Simulation summary

compound & space group & system & theory & remark & result \\
\hline
MnSSe & P2/m & sheet, 2 layers & DFT-LDA & - & DOS within ~0.2 eV of E$_F$ 0.511 states/eV per atom; degree of spin polarisation around E$_F$ -34.63 %; maximum local spin moment 2.573 μ_B \\
Ba1 Bi1 Pd2 Sb1 & Pmm2, no. 25 & - & GGA-PBEsol & - & DOS within ~0.2 eV of E$_F$ 0.548 states/eV per atom \\
rock-salt NbC & Fm-3m & (001) surface, 4.5 Å film & GGA-PBE & - & DOS within ~0.2 eV of E$_F$ 0.379 states/eV per atom \\
AlBNSb & R3m & (11-20) surface, 8.5 Å film & GGA-PBEsol & - & DOS within ~0.2 eV of E$_F$ 0.130 states/eV per atom \\
Al6 Cu1 & C2/m, no. 12 & (100)-oriented surface, 16.8 Å film & DFT-LDA & - & DOS within ~0.2 eV of E$_F$ 0.404 states/eV per atom \\
ordered PdGe$_{0.5}$Si$_{0.5}$ & P2$_1$/m, no. 11 & (010)-oriented surface, 7.0 Å film & GGA-PBE & doubtful & DOS within ~0.2 eV of E$_F$ 0.409 states/eV per atom \\
FeB-type MnB & - & (001)-oriented surface, 8.2 Å film & DFT-LDA & - & DOS within ~0.2 eV of E$_F$ 0.749 states/eV per atom; degree of spin polarisation around E$_F$ 31.57 %; maximum local spin moment 2.377 μ_B \\
Fe2 Ni1 & P$\bar{3}$m1, no. 164 & (10$\bar{1}$0)-oriented surface, 10.5 Å film & GGA-PBE & - & DOS within ~0.2 eV of E$_F$ 1.066 states/eV per atom; degree of spin polarisation around E$_F$ -62.08 %; maximum local spin moment 2.819 μ_B \\
C40 NbSi$_2$ & P6$_4$22, no. 181 & - & r²SCAN & - & DOS within ~0.2 eV of E$_F$ 0.351 states/eV per atom \\
MoSi2-type Hf$_2$Cu & - & (110)-oriented surface, 11.0 Å film & r²SCAN+rVV10 & - & DOS within ~0.2 eV of E$_F$ 0.863 states/eV per atom \\
L12 NbZn$_3$ & Pm$\bar{3}$m, no. 221 & - & GGA-PBEsol & - & DOS within ~0.2 eV of E$_F$ 0.356 states/eV per atom; average Fermi velocity 5.374 10⁵ m/s \\
MoN & P63/mmc & (10-10) surface, 9.8 Å film & GGA-PBEsol & - & DOS within ~0.2 eV of E$_F$ 0.508 states/eV per atom \\
ZrTiSi2 & Pmn21 & - & GGA-PBEsol & - & DOS within ~0.2 eV of E$_F$ 0.290 states/eV per atom \\
Ag & - & (111) surface slab, about 9 Å thick & r²SCAN & - & DOS within ~0.2 eV of E$_F$ 0.296 states/eV per atom \\
Hf1 Se2 Te2 Zr1 & Pm, no. 6 & - & GGA-PBE & doubtful: the k-mesh, or the interpolation on it, may be too coarse & DOS within ~0.2 eV of E$_F$ 0.220 states/eV per atom \\
Mo1 W6 & R$\bar{3}$, no. 148 & (11$\bar{2}$0)-oriented surface, 6.0 Å film & PW91 & - & DOS within ~0.2 eV of E$_F$ 1.022 states/eV per atom \\
4H(b)-TaSe$_2$ & - & nanosheet, 1 layer & rev-vdW-DF2 & - & DOS within ~0.2 eV of E$_F$ 0.623 states/eV per atom \\
orthorhombic PtSi & - & - & AM05 & - & DOS within ~0.2 eV of E$_F$ 0.232 states/eV per atom \\
Co2 Fe3 Ti1 & Cmmm, no. 65 & (100)-oriented surface, 6.0 Å film & GGA-PBE & doubtful & DOS within ~0.2 eV of E$_F$ 0.893 states/eV per atom; degree of spin polarisation around E$_F$ -54.77 %; maximum local spin moment 2.611 μ_B \\
ordered Ga$_{0.5}$Al$_{0.5}$Bi & P3m1, no. 156 & - & r²SCAN & doubtful & DOS within ~0.2 eV of E$_F$ 0.018 states/eV per atom \\
Hf2 Se6 Ti1 & R$\bar{3}$, no. 148 & - & optB86b-vdW & doubtful & DOS within ~0.2 eV of E$_F$ 0.145 states/eV per atom \\
Co1 Mo3 Ru3 & R3m, no. 160 & (11$\bar{2}$0)-oriented surface, 4.0 Å film & GGA-PBEsol & - & DOS within ~0.2 eV of E$_F$ 1.246 states/eV per atom; degree of spin polarisation around E$_F$ -7.54 %; maximum local spin moment 1.353 μ_B \\
bcc Fe & Im$\bar{3}$m, no. 229 & (111)-oriented surface, 4.0 Å film & GGA-PBE & - & DOS within ~0.2 eV of E$_F$ 0.978 states/eV per atom; degree of spin polarisation around E$_F$ -38.01 %; maximum local spin moment 3.030 μ_B \\
Ni2GeSi & P21/m & (010) surface, 5.1 Å film & WC & - & DOS within ~0.2 eV of E$_F$ 0.545 states/eV per atom \\